| Formula | Symmetry | Functional | Wavenumber ν̃ of the most intense IR line [1/cm] | Highest infrared intensity among the vibrational modes [km/mol] | Total IR intensity [km/mol] | Highest polar LO phonon frequency [1/cm] |
|---|---|---|---|---|---|---|
| strontium copper oxide SrCu₂O₄ | I4₁/a, No. 88 | r2SCAN meta-GGA | 641 | 837 | 2528 | 682 |
| layered LiCoO2 | R-3m | r2SCAN+U | 559 | 1350 | 2310 | 712 |
| barium copper oxide BaCu₃O₄ | Cmmm, No. 65 | PBEsol+U | 523 | 1812 | 4148 | 611 |
| lanthanum yttrium oxide LaY₃O₆ | Ia3̄, No. 206 | r2SCAN meta-GGA | 352 | 3924 | 8585 | 605 |
| CaTiSiO5 | C2/c | r2SCAN meta-GGA | 82 | 2005 | 11572 | 1009 |
| calcium aluminum rhodium oxide Ca₂AlRhO₅ | Cmc2₁, No. 36 | r2SCAN meta-GGA | 455 | 1296 | 6359 | 803 |
| BaSnS2 | P21/c | r2SCAN+rVV10 and r2SCAN | 191 | 313 | 1615 | 309 |
| TbMnO3 | Pnma | r2SCAN+U and HSE06 | 372 | 690 | 4168 | 703 |
| FeSc(AsO₄)₂ | I4̄m2, No. 119 | r2SCAN+U and HSE06 | 767 | 3530 | 10574 | 962 |
| Ba3YPtRuO9 | C2/m | r2SCAN and HSE06 | 657 | 2190 | 14313 | 768 |
| SrMg2V2O8 | I41cd | r2SCAN meta-GGA | 796 | 3240 | 9458 | 948 |
| lithium cadmium borate (LiCdBO₃) | P6̄, No. 174 | r2SCAN meta-GGA | 1226 | 2463 | 3989 | 1359 |
| PbCrO(BO₃) | Pnma, No. 62 | r2SCAN+U and HSE06 | 1233 | 1833 | 6589 | 1332 |
| cesium indium fluoride CsIn₃F₁₀ | Pmma, No. 51 | r2SCAN meta-GGA | 515 | 460 | 3207 | 591 |
| vanadium monoxide (VO) | Pmmn, No. 59 | r2SCAN+U and HSE06 | 462 | 394 | 1095 | 636 |
| P₂TeSe₆ | R3, No. 146 | r2SCAN+rVV10 and r2SCAN | 426 | 1555 | 3955 | 468 |
| β-K2SO4-type cesium selenate | Pnma, No. 62 | r2SCAN meta-GGA | 848 | 486 | 2106 | 892 |
| magnesium chromium vanadium oxide Mg₂CrV₃O₈ | R3̄, No. 148 | r2SCAN+U and HSE06 | 408 | 2818 | 10311 | 737 |
| iron chromium vanadium oxide FeCrV₂O₈ | C2/m, No. 12 | r2SCAN+U and HSE06 | 624 | 2757 | 14543 | 1049 |
| mercury zinc telluride HgZnTe₂ | Cm, No. 8 | r2SCAN+rVV10 and r2SCAN | 170 | 90.5 | 584 | 193 |
| potassium trisulfide (K₂S₃) | Cmc2₁, No. 36 | r2SCAN+rVV10 and r2SCAN | 446 | 236 | 634 | 468 |
| BaGeB₂S₆ | P1, No. 1 | r2SCAN meta-GGA | 582 | 759 | 3800 | 710 |
| BaCu(SO₄)₂ | P1̄, No. 2 | r2SCAN and HSE06 | 1048 | 2214 | 7487 | 1233 |
| Sr₇Sn(BO₃)₆ | R3̄, No. 148 | r2SCAN meta-GGA | 1175 | 6248 | 22357 | 1375 |